First-principles data

1. cubic Bi$_{12}$SnO$_{20}$ [I23]: r²SCAN largest linear electro-optic coefficient 2.91 pm/V, maximum n³r 39.8 pm/V, maximum electro-optic figure of merit n³r/ε (ε along the field) 1.01 pm/V, n 2.392
2. Na2C2O4N8·3H2O [C2]: r²SCAN largest linear electro-optic coefficient 3.05 pm/V, maximum n³r 16.7 pm/V, maximum electro-optic figure of merit n³r/ε (ε along the field) 2.94 pm/V
3. InGa3O6 [Cm]: r²SCAN largest linear electro-optic coefficient 6.69 pm/V, maximum n³r 48.9 pm/V, maximum electro-optic figure of merit n³r/ε (ε along the field) 2.59 pm/V
4. CdZnSe2 [Pmn21]: r2SCAN and r2SCAN+rVV10 largest linear electro-optic coefficient 3.14 pm/V, maximum n³r 50.8 pm/V, maximum electro-optic figure of merit n³r/ε (ε along the field) 5.16 pm/V
5. tetragonal MgInGaSe$_4$ [I$\bar{4}$]: r2SCAN and r2SCAN+rVV10 largest linear electro-optic coefficient 3.99 pm/V, maximum n³r 55.9 pm/V, maximum electro-optic figure of merit n³r/ε (ε along the field) 6.43 pm/V
6. monoclinic SnTa$_2$O$_6$ [C2/c]: r²SCAN largest linear electro-optic coefficient 0.00 pm/V, maximum n³r 0.00 pm/V, maximum electro-optic figure of merit n³r/ε (ε along the field) 0.00 pm/V
7. orthorhombic Bi$_2$OSe$_2$ [Cmc2$_1$]: r2SCAN and r2SCAN+rVV10 largest linear electro-optic coefficient 11.3 pm/V, maximum n³r 414 pm/V, maximum electro-optic figure of merit n³r/ε (ε along the field) 13.1 pm/V
8. 4H-zinc(II) selenide: r²SCAN largest linear electro-optic coefficient 2.76 pm/V, maximum n³r 44.5 pm/V, maximum electro-optic figure of merit n³r/ε (ε along the field) 4.67 pm/V
9. cubic RhSbS [P2$_1$3]: r²SCAN largest linear electro-optic coefficient 0.77 pm/V, maximum n³r 56.7 pm/V, maximum electro-optic figure of merit n³r/ε (ε along the field) 2.51 pm/V, n 4.199
10. Zn2NF [I-42d]: r²SCAN largest linear electro-optic coefficient 4.96 pm/V, maximum n³r 48.6 pm/V, maximum electro-optic figure of merit n³r/ε (ε along the field) 3.34 pm/V
11. monoclinic As2CuO7Sc [C2]: r²SCAN largest linear electro-optic coefficient 11.8 pm/V, maximum n³r 110 pm/V, maximum electro-optic figure of merit n³r/ε (ε along the field) 9.26 pm/V
12. orthorhombic Rb$_2$LiVO$_4$ [Cmc2$_1$]: r²SCAN largest linear electro-optic coefficient 2.99 pm/V, maximum n³r 13.9 pm/V, maximum electro-optic figure of merit n³r/ε (ε along the field) 1.85 pm/V